Crystal  Space group  System  Theory  Average DOS within approximately ±0.2 eV of the Fermi level [states/eV per atom]
ordered Ag2In0.5Ga2.5  Cm  on the lattice of Pd4InGa5  r²SCAN  0.296
Ti3Si5Ge  C2  -  r2SCAN+SOC  0.390
Pd2Zn3  P-3m1  -  r²SCAN  0.352
Y2CoIr2Ni  C2/m  -  HSE06  0.633